DFT results

crystal, space group, system, theory, remark, result
InAs, F-43m, "under a constant hydrostatic tension of 2 GPa, in shear on (111) along [11-2], other stresses relaxed, stress and strain counted from the hydrostatic state", r²SCAN, -, relative volume change at 1.4% shear strain 0.0 %; relative volume change at 3.5% shear strain 0.0 %; relative volume change at 7% shear strain -0.1 %; relative volume change at 10.5% shear strain -0.3 %; relative volume change at 14% shear strain -0.5 %; relative volume change at 17.5% shear strain -0.8 %
"hydroxylated monoclinic HfO2(-111) surface (2.3 terminal OH/nm², 2.3 bridging OH/nm²)", -, "surface Hf atom (bonded to 5 O, and to C of the adsorbate; 1.8 Å below the adsorbate-free surface's top heavy atom) beside intact adsorbed CH2, coverage 0.76 per nm²", r²SCAN ΔSCF on r²SCAN+rVV10 geometries, "its lab check passed, but had no case like this; at best metastable, as a reacted form is lower; a bond of the surface opens; less sure for a transition metal in a compound", XPS chemical shift of Hf 4f7/2 from the substrate component -0.27 eV; ΔBE_initial(Hf 4f7/2) vs. substrate peak -0.33 eV; final-state component of the Hf 4f7/2 CLS (referenced to the substrate line) 0.06 eV
(CH3)3CNH2 adsorbed on Ru(0001) precovered with 1.9 (Cp) per nm², -, 1.59 nm² cell, RPBE//rev-vdW-DF2, the same calculation in rev-vdW-DF2 missed its lab check on clean surfaces; the clean surface's cell may differ in width, change in adsorption energy relative to the clean surface (positive = weaker binding) 0.50 eV
amorphous Ga-Zn oxide (Ga:Zn = 2:1), -, "O atom (bonded to 3 Ga; 3.21 Å from the defect) at interstitial H (charge -1; as a hydroxyl; nearest metals Ga at 2.4 Å, Ga at 2.4 Å, Ga at 2.7 Å, Zn at 2.8 Å and Ga at 3.1 Å)", r²SCAN, "not checked against measurements; a learned potential made the glass; metals trap two of the electrons; includes a lasting rearrangement of the glass; without the cell's charged background, about 0.2 eV higher per unit of positive charge; with the core hole its sign may differ", "O 1s BE shift (initial state only) vs. mean O BE of the defect-free film 0.16 eV; O 1s BE shift (initial state only, same atom, defective minus pristine) -0.25 eV"
wurtzite GaN, P63mc, "Be on Ga's site next to interstitial F, charge 0, atom: Be with 1 F at 1.62 Å and 3 N at 1.72 to 1.79 Å, part of the defect", HSE06 ΔSCF on r²SCAN geometries, "such values missed their lab check, which had only other elements", Be 1s BE shift referenced to the beryllium-on-gallium defect with charge -1 0.83 eV
θ-aluminum(III) oxide, "C2/m, monoclinic", "V_O–Ga_Al pair, charge -1, spin 1/2, on the Al site with 4 O at a mean 1.77 Å and the O site with 3 Al at a mean 1.79 Å, about C1 symmetry, nucleus: Al with 5 O at 1.89 to 2.05 Å, with the most spin", r²SCAN on HSE06 geometries, the isotropic part lacks core polarization, isotropic ²⁷Al HFCC 653 MHz; ²⁷Al dipolar hyperfine coupling b (A_∥ = a_iso + 2b) 23.0 MHz
amorphous Ga-Zn oxide (Ga:Zn = 5:1), -, "Ga atom (bonded to 4 O; to 5 O without the defect; 2.34 Å from the defect) at an O vacancy (charge +2; the missing O was bonded to 4 Ga; nearest metals Ga at 2.0 Å, Ga at 2.1 Å, Ga at 2.3 Å, Ga at 2.4 Å and Ga at 3.6 Å)", LAK on r²SCAN geometries, "such values missed their lab check; a learned potential made the glass; the sign means little, as η is near 1", ⁷¹Ga quadrupole coupling constant (C_Q) -9.2 MHz
amorphous In-Ga-Zn-O (In:Ga:Zn = 1:4:1), -, "O atom (bonded to 3 Ga and 1 Zn; 3.95 Å from the defect) at an O vacancy with one H 3.1 Å away (charge -1; as H on metal; the missing O was bonded to 3 Ga; the metals nearest to the vacant site are Ga at 1.6 Å, Ga at 2.3 Å, Ga at 2.6 Å, Ga at 3.0 Å and Zn at 3.2 Å)", r²SCAN, "such values missed their lab check; a learned potential made the glass; it may ionize in a larger cell; metals trap two of the electrons, and in HSE06 such forms are almost never as stable as charge +1; includes a lasting rearrangement of the glass", ¹⁷O C_Q 2.15 MHz; quadrupolar asymmetry 0.86
RuAl, Pm-3m, "Rh migration by the vacancy mechanism, on Al's site, paired with a vacancy of Al", r²SCAN, "this method missed its lab check; a lower, disordered structure isn't counted; an upper bound; the vacancy wasn't relaxed in its final electronic state", E_a for diffusion at constant c_v 2.97 eV
the reaction Mo(C6H6)2* → Mo(C6H6)* + C6H6* on Mo(110) precovered with 11.4 O per nm², -, 1.75 nm² cell, rev-vdW-DF2, "this method missed its lab check on clean surfaces' barriers; the layer rearranges into a higher form than its reference, and a lower one may exist; the layer has a lower arrangement that the search missed; the path may rise further; only an estimate, as no saddle converged", reverse reaction barrier with respect to separately adsorbed products 1.59 eV
polar o-Hf0.5Zr0.5O2 co-doped with cation-site Sc (6.25%) and anion-site Cl (3.12%), -, "stress-free, one quasi-random Hf15Zr15Sc2O62Cl2 cell", HSE, not checked against measurements, calculated band gap (counting any defect levels) 5.5 eV
3C-carborundum, -, "Mo_i defect, in the lowest form on its migration path", GGA-PBEsol, not checked against measurements, relaxation volume in charge state 0 17.9 Å³